compound & case & functional & remark & E_seg relative to a substitutional site in bulk Rh (negative if bound) [eV] \\
\hline
Ag at the fcc Rh Σ5 (210)[001] symmetric tilt GB & replacing rhodium 1.8 Å from the grain-boundary plane, one solute atom for every 0.81 nm² & r2SCAN meta-GGA & this method missed its lab check & -0.47 \\